## monoclinic HfO2 (P21/c), interstitial W, charge -3, spin 1/2, about C1 symmetry, nucleus: Hf with 7 O at 2.06 to 2.35 Å and 1 W at 2.73 Å, 2.73 Å from the atom with the most spin
HSE06 results
remark: hardly checked against measurements for such a metal; this charge is never the stable one; the isotropic part lacks core polarization
¹⁷⁷Hf principal hyperfine coupling constant (smallest in magnitude): 22.3 MHz
principal component of A(¹⁷⁷Hf) with the second-largest magnitude: 22.6 MHz
largest-magnitude principal value of the ¹⁷⁷Hf hyperfine tensor: 28.7 MHz